formula  space group  expt.  method  remark  result
Mn₄TaS₈  R-3m  -  PBEsol  -  largest atomic moment 3.94 μB; magnetisation 0.05 T; size of the spin polarisation at Fermi level 96 %
CaFe₂As₂  I4/mmm  ordered moment = 0.8 μB (for Fe)  r²SCAN  -  largest atomic moment 2.80 μB; magnetisation 0.00 T; size of the spin polarisation at Fermi level 0.0 %; lead of parallel spins over the best other order -140 meV per magnetic atom
GdPtGa  P-62m  -  r²SCAN  -  largest atomic moment 7.10 μB; magnetisation 1.44 T; size of the spin polarisation at Fermi level 3 %; lead of parallel spins over the best other order 13 meV per magnetic atom
ZrCoSi  Pnma  -  r²SCAN  -  largest atomic moment 0.84 μB; magnetisation 0.21 T; size of the spin polarisation at Fermi level 15 %; lead of parallel spins over the best other order 4 meV per magnetic atom
perovskite LaNiO₃  R-3c  -  r²SCAN+U  -  largest atomic moment 1.23 μB; magnetisation 0.20 T; size of the spin polarisation at Fermi level 100 %
Cs2RbCrO4  Pmmn  -  r²SCAN+U  the magnetic order is undecided  largest atomic moment 0.78 μB; magnetisation 0.06 T; lead of parallel spins over the best other order 0.0 meV per magnetic atom
AgIrF₆  R-3  -  r²SCAN  -  largest atomic moment 0.81 μB; magnetisation 0.20 T; size of the spin polarisation at Fermi level 100 %; lead of parallel spins over the best other order 1 meV per magnetic atom
CaMn₃Si₄O₁₂  Im-3  -  r²SCAN+U  -  largest atomic moment 4.23 μB; magnetisation 0.33 T; lead of parallel spins over the best other order -6 meV per magnetic atom
U₄FeSi₃  I4/mcm  -  r²SCAN  -  largest atomic moment 2.95 μB; magnetisation 0.11 T; size of the spin polarisation at Fermi level 28 %; lead of parallel spins over the best other order 12 meV per magnetic atom
EuNbB₄  P6/mmm  -  r²SCAN  -  largest atomic moment 6.52 μB; magnetisation 0.00 T; size of the spin polarisation at Fermi level 0.0 %; lead of parallel spins over the best other order -20 meV per magnetic atom
Rb₂MnGaO₄  I-4  -  PBE  -  largest atomic moment 2.98 μB; magnetisation 0.00 T; lead of parallel spins over the best other order -9.6 meV per magnetic atom
TaWSe₄  Pmma  -  r²SCAN+rVV10  the magnetic order is undecided  largest atomic moment 0.12 μB; magnetisation 0.04 T; size of the spin polarisation at Fermi level 14 %; lead of parallel spins over the best other order 1 meV per magnetic atom